Calculated properties

Crystal & Space group & Method & Result \\
\hline
La8MgCu2 & C2/m & DFT (r2SCAN) & reflectivity at 450 nm 62 %; reflectivity at 550 nm 68 %; reflectivity at 633 nm 68 %; reflectivity at 650 nm 68 % \\
NaMo6Br13 & #2 & r2SCAN+U+rVV10 shifted to the HSE06 gap & n(0) 2.46; optical dielectric constant 6.06; real part of the complex refractive index at 589 nm 2.67; long-wavelength Δn 0.041; Δn at 589 nm 0.062; Abbe number 8.1 \\